Computed values

1. ZnO in the flat-layer P6_3/mmc-type hexagonal structure (planarity imposed), cation sites 4.17% occupied by Hf and 4.17% vacant for charge neutrality, zero pressure, one Zn$_{44}$Hf$_{2}$O$_{48}$ SQS: HSE06 on r2SCAN+rVV10 geometries (remark: not checked against measurements) total energy relative to the wurtzite structure 88.5 meV per formula unit
2. layered hexagonal (held flat) AlN with Be on 25% of the cation sites and Ge on 25% of the cation sites, stress-free, one quasi-random Al24Be12Ge12N48 cell: HSE06 on r2SCAN+rVV10 geometries (remark: not checked against measurements) total energy relative to the wurtzite structure 373.9 meV per formula unit
3. zinc blende Zn$_{0.67}$Mg$_{0.33}$O with Se on 8.33% of the anion sites, zero pressure, one Zn$_{32}$Mg$_{16}$O$_{44}$Se$_{4}$ SQS: r2SCAN+rVV10 (remark: not checked against measurements) total energy relative to the wurtzite structure 26.4 meV per formula unit
4. zinc blende ZnO with Se on 2.08% of the anion sites, Zn$_{48}$O$_{47}$Se periodic cell, no epitaxial constraint, relaxed lattice: HSE06 on r2SCAN+rVV10 geometries (remark: not checked against measurements) total energy relative to the wurtzite structure 21.0 meV per formula unit
5. Ca+Sn co-substituted rocksalt AlN (cation-site fractions: 25% Ca, 25% Sn), zero pressure, one Al$_{24}$Ca$_{12}$Sn$_{12}$N$_{48}$ SQS: HSE06 on r2SCAN+rVV10 geometries (remark: the same calculation in r2SCAN+rVV10 missed its lab check) total energy relative to the wurtzite structure 243.5 meV per formula unit
6. rock salt GaN with Be on 8.33% of the cation sites and Hf on 8.33% of the cation sites, stress-free, one quasi-random Ga40Be4Hf4N48 cell: HSE06 on r2SCAN+rVV10 geometries (remark: the same calculation in r2SCAN+rVV10 missed its lab check) total energy relative to the wurtzite structure 751.3 meV per formula unit
7. Be+Ge co-substituted rocksalt AlN (cation-site fractions: 12.5% Be, 12.5% Ge), zero pressure, one Al$_{36}$Be$_{6}$Ge$_{6}$N$_{48}$ SQS: r2SCAN+rVV10 (remark: this method missed its lab check) total energy relative to the wurtzite structure 431.3 meV per formula unit
8. Li+Ta co-substituted rocksalt GaN (cation-site fractions: 4.17% Li, 4.17% Ta), zero pressure, one Ga$_{44}$Li$_{2}$Ta$_{2}$N$_{48}$ SQS: DFT-PBEsol (remark: the same calculation in r2SCAN+rVV10 missed its lab check) total energy relative to the wurtzite structure 704.7 meV per formula unit
9. layered hexagonal (held flat) AlN with Li on 12.5% of the cation sites and P on 12.5% of the cation sites, stress-free, one quasi-random Al36Li6P6N48 cell: DFT (LDA) (remark: not checked against measurements) total energy relative to the wurtzite structure 121.8 meV per formula unit
10. layered hexagonal AlN co-doped with 4.17 cat% Li and 4.17 cat% P, held flat, zero pressure, one Al$_{44}$Li$_{2}$P$_{2}$N$_{48}$ SQS: r2SCAN+rVV10 (remark: not checked against measurements) total energy relative to the wurtzite structure 220.9 meV per formula unit
11. layered hexagonal (held flat) AlN with Ca on 2.08% of the cation sites and O on 2.08% of the anion sites, stress-free, one quasi-random Al47CaN47O cell: r2SCAN+rVV10 (remark: not checked against measurements) total energy relative to the wurtzite structure 214.2 meV per formula unit
12. B3-type ZnO with cation-site occupancies of 16.7% Na and 16.7% In, zero pressure, one Zn$_{32}$Na$_{8}$In$_{8}$O$_{48}$ SQS: r2SCAN+rVV10 (remark: not checked against measurements) total energy relative to the wurtzite structure 9.1 meV per formula unit